ordered Al0.5Ga0.5N (space group #123) by WC (remark: doubtful: it includes the strain energy of another functional's geometry) -> energy relative to the composition-weighted average of AlN and GaN in their Fm-3m forms 34.77 meV atom⁻¹
ordered Al0.25Ga0.75N (space group #221) by HSE06 (remark: doubtful: it includes the strain energy of another functional's geometry) -> energy relative to the composition-weighted average of AlN and GaN in their Fm-3m forms 26.78 meV atom⁻¹